Computed values

MnBi₂Te₄ (manganese bismuth telluride), neutral tellurium vacancy (next to 3 Bi) in a sheet, 28-atom cell | r2SCAN (remark: doubtful) | ionization energy: 4.64 eV
InTiF₄ (indium titanium fluoride) (P-43m, No. 215), (110) face, 7.3 Å film | PBEsol (remark: doubtful: the cells may differ in a second way, such as a distortion that only some of them made, so their differences needn't come from the stated change) | ionization energy: 3.00 eV
HfO₂ (hafnium oxide), film with its surfaces parallel to the (100) planes, about 7 Å thick | PBEsol | ionization energy: 5.78 eV
AlInO₃ (aluminum indium oxide) (P6₃/mmc, No. 194), (10-10) face, 11.3 Å film | HSE06@PBE | ionization energy: 6.82 eV